Computed values

Crystal  Symmetry  Case  Functional  Result
SrPd2Si2  I4/mmm, tetragonal  (103) surface plane, terminated by Pd over Si  r²SCAN  outer atoms move out from slab middle (Pd) -0.32 Å
Fe2MnAl  I4mm, tetragonal  (112) surface plane, terminated by Fe2MnAl over Fe2MnAl  r²SCAN  outer atoms move out from slab middle (Mn) 0.12 Å; outer atoms move out from slab middle (Al) 0.15 Å; outer atoms move out from slab middle (Fe) -0.11 Å
Cs3(B12H12)Br  R-3m, rhombohedral  (11-20) surface plane, terminated by a half layer of Cs over 2 H  r²SCAN  outer atoms move out from slab middle (Cs) -0.29 Å
cadmium diarsenide (CdAs2)  I4122, tetragonal  (100) surface plane, terminated by a half layer of Cd over As  r2SCAN+rVV10  outer atoms move out from slab middle (Cd) -0.56 Å
Bi2CoMnO6  C2/c, monoclinic  (111) surface plane, terminated by O (out of Bi2O2) over Bi2O (out of Bi2O2) and O  r2SCAN+U  outer atoms move out from slab middle (O) -0.10 Å
β-lithium gallate  -  (100) surface plane, terminated by LiGaO2 over LiGaO2  r²SCAN  outer atoms move out from slab middle (O) -0.05 Å; outer atoms move out from slab middle (Ga) -0.38 Å; outer atoms move out from slab middle (Li) -0.07 Å
ZrP2S7  Fddd, orthorhombic  (101) surface plane, terminated by S over S  r2SCAN+rVV10  outer atoms move out from slab middle (S) -0.22 Å
Eu2BiS4  Pnma, orthorhombic  (001) surface plane, terminated by S over S and Eu  r²SCAN  outer atoms move out from slab middle (S) 0.03 Å
paraelectric hexagonal yttrium manganite  P63/mmc, hexagonal  (10-10) surface plane, terminated by MnO2 over Y2O2  r2SCAN+U  outer atoms move out from slab middle (Mn) -0.36 Å
Pr(HF)(BF4)2F  P21/m, monoclinic  (10-1) surface plane, terminated by F (out of 4 F) over F (out of F2B), H, FB (out of F2B), 3 F (out of 4 F) and FB  r²SCAN  outer atoms move out from slab middle (F) -1.60 Å
Sc4AsTe4  C2/m  (101) surface, ending in ScTe2 (out of Sc4AsTe4) over Sc3AsTe2 (out of Sc4AsTe4) and Sc4AsTe4  r2SCAN+rVV10  outer atoms move out from slab middle (Sc) -0.22 Å
hafnium pentatelluride (HfTe5)  Cmcm, orthorhombic  (010) surface plane, terminated by 2 Te over Te  r2SCAN+rVV10  outer atoms move out from slab middle (Te) 0.00 Å
SrV2O5  Pmmn, orthorhombic  (010) surface plane, terminated by O over V, O and SrO  r2SCAN+U  outer atoms move out from slab middle (O) 0.02 Å
Ca4MgSe5  R-3m, rhombohedral  (10-110) surface plane, terminated by Ca4MgSe5 over Ca4MgSe5  r2SCAN+rVV10  outer atoms move out from slab middle (Ca) -0.04 Å; outer atoms move out from slab middle (Mg) -0.28 Å
tin(II) telluride (SnTe)  Pm-3m, cubic  (111) surface plane, terminated by a half layer of Te over Sn  r2SCAN+rVV10  outer atoms move out from slab middle (Te) 1.06 Å
ordered Sc4.5Al1.5N  P-3m1, trigonal  (10-10) surface plane, terminated by a half layer of ScAl over 2 Sc  r²SCAN  outer atoms move out from slab middle (Sc) -0.16 Å; outer atoms move out from slab middle (Al) -0.25 Å
CsOH·3H2O  P21/c, monoclinic  (001) surface plane, terminated by H over H  r2SCAN+rVV10  outer atoms move out from slab middle (H) 0.26 Å
Ba3Al4O9  P-1, triclinic  (100) surface plane, terminated by BaO over Ba  r²SCAN  outer atoms move out from slab middle (Ba) -0.34 Å; outer atoms move out from slab middle (O) -0.08 Å
La3BCCl3  P21/m, monoclinic  (10-1) surface plane, terminated by Cl over Cl and La  r²SCAN  outer atoms move out from slab middle (Cl) 0.10 Å
NaSr3SbO6  R-3c, rhombohedral  (01-12) surface plane, terminated by a half layer of NaSr over O  r²SCAN  outer atoms move out from slab middle (Na) 0.07 Å; outer atoms move out from slab middle (Sr) -0.29 Å
Sc2GeO5  C2/c, monoclinic  (10-1) surface plane, terminated by O over ScO  r²SCAN  outer atoms move out from slab middle (O) -0.12 Å
BaAu2SbAs  P21/m, monoclinic  (010) surface plane, terminated by BaAu2SbAs over BaAu2SbAs  r2SCAN+rVV10  outer atoms move out from slab middle (Ba) -0.07 Å; outer atoms move out from slab middle (Au) -0.13 Å; outer atoms move out from slab middle (Sb) 0.20 Å; outer atoms move out from slab middle (As) 0.09 Å
scandium(III) sulfide (Sc2S3)  C2/m, monoclinic  (131) surface plane, terminated by Sc2S3 over Sc2S3  r²SCAN  outer atoms move out from slab middle (Sc) -0.15 Å
NiAuBi2  P-3m1, trigonal  (0001) surface plane, terminated by a half layer of Au over Bi  r²SCAN  outer atoms move out from slab middle (Au) -0.35 Å